Simulation summary

According to DFT (r2SCAN), Y3Mg3PdCuAu in P-6 has a field gradient Vzz (Y) of 3.59 ×10²¹ V/m², a field gradient's asymmetry (Y) of 0.09, a field gradient Vzz (Mg) of -0.26 ×10²¹ V/m², a field gradient's asymmetry (Mg) of 0.67, a quadrupole coupling size (Mg) of 1.26 MHz and a highest NQR line (Mg) of 0.353 MHz.

According to DFT (r2SCAN), ordered Ba0.5Sr0.5Al2 in Imm2, no. 44 has a field gradient Vzz (Ba) of 10.2 ×10²¹ V/m², a field gradient's asymmetry (Ba) of 0.38, a quadrupole coupling size (Ba) of 58.4 MHz, a highest NQR line (Ba) of 29.9 MHz, a field gradient Vzz (Sr) of 3.83 ×10²¹ V/m² and a field gradient's asymmetry (Sr) of 0.42.

According to DFT (r2SCAN), Al2 Mg1 O16 Si6 in P1, no. 1 has a field gradient Vzz (Mg) of 2.29 ×10²¹ V/m², a field gradient's asymmetry (Mg) of 0.91, a quadrupole coupling size (Mg) of 11.0 MHz and a highest NQR line (Mg) of 2.96 MHz.

According to r2SCAN+rVV10, Ag2 Ca1 Te2 in P-3m1, no. 164 has a field gradient Vzz (Ag) of -1.42 ×10²¹ V/m², a field gradient's asymmetry (Ag) of 0.00, a field gradient Vzz (Ca) of 0.24 ×10²¹ V/m², a field gradient's asymmetry (Ca) of 0.00, a quadrupole coupling size (Ca) of 0.241 MHz and a highest NQR line (Ca) of 0.052 MHz.

At the r2SCAN+rVV10 level, Bi2 Ca1 Ga1 in P4/nmm, no. 129 shows a field gradient Vzz (Ca) of -0.50 ×10²¹ V/m², a field gradient's asymmetry (Ca) of 0.00, a quadrupole coupling size (Ca) of 0.490 MHz, a highest NQR line (Ca) of 0.105 MHz, a field gradient Vzz (Ga) of -3.39 ×10²¹ V/m² and a field gradient's asymmetry (Ga) of 0.00.

At the DFT (r2SCAN) level, Ag1 In2 Sr1 in Cmcm, no. 63 shows a field gradient Vzz (Sr) of 2.98 ×10²¹ V/m², a field gradient's asymmetry (Sr) of 0.22, a quadrupole coupling size (Sr) of 21.9 MHz, a highest NQR line (Sr) of 3.64 MHz, a field gradient Vzz (Ag) of -3.19 ×10²¹ V/m² and a field gradient's asymmetry (Ag) of 0.99.

According to DFT (r2SCAN), As1 O3 Sr1 in Cm, no. 8 has a field gradient Vzz (Sr) of -8.92 ×10²¹ V/m², a field gradient's asymmetry (Sr) of 0.35, a quadrupole coupling size (Sr) of 65.8 MHz and a highest NQR line (Sr) of 10.9 MHz.

According to DFT (r2SCAN), Ba1 In2 Pd4 Sr1 in P-6m2, no. 187 has a field gradient Vzz (Ba) of -14.9 ×10²¹ V/m², a field gradient's asymmetry (Ba) of 0.00, a quadrupole coupling size (Ba) of 85.3 MHz, a highest NQR line (Ba) of 42.6 MHz, a field gradient Vzz (Sr) of -7.02 ×10²¹ V/m² and a field gradient's asymmetry (Sr) of 0.00.

According to r2SCAN+U+rVV10, Cl8 Cr1 Tl2 U1 in P-1, no. 2 has a field gradient Vzz (Tl) of -6.29 ×10²¹ V/m², a field gradient's asymmetry (Tl) of 0.96, a field gradient Vzz (Cr) of -3.21 ×10²¹ V/m², a field gradient's asymmetry (Cr) of 0.82, a quadrupole coupling size (Cr) of 11.7 MHz and a highest NQR line (Cr) of 6.45 MHz.

According to DFT (r2SCAN), Ga3 Mg2 Ru1 in P63/mmc, no. 194 has a field gradient Vzz (Mg) of 1.25 ×10²¹ V/m², a field gradient's asymmetry (Mg) of 0.00, a quadrupole coupling size (Mg) of 6.02 MHz, a highest NQR line (Mg) of 1.81 MHz, a field gradient Vzz (Ru) of -2.30 ×10²¹ V/m² and a field gradient's asymmetry (Ru) of 0.00.

According to DFT (r2SCAN), Au6 Ga1 Sb2 in C2/m, no. 12 has a field gradient Vzz (Ga) of -9.96 ×10²¹ V/m², a field gradient's asymmetry (Ga) of 0.65, a quadrupole coupling size (Ga) of 41.2 MHz, a highest NQR line (Ga) of 22.0 MHz, a field gradient Vzz (Sb) of -11.1 ×10²¹ V/m² and a field gradient's asymmetry (Sb) of 0.13.

At the r2SCAN+U level, Ce1 F6 Na1 Rb2 in I4/m, no. 87 shows a field gradient Vzz (Rb) of -3.70 ×10²¹ V/m², a field gradient's asymmetry (Rb) of 0.00, a quadrupole coupling size (Rb) of 12.0 MHz, a highest NQR line (Rb) of 5.98 MHz, a field gradient Vzz (Na) of 0.118 ×10²¹ V/m² and a field gradient's asymmetry (Na) of 0.00.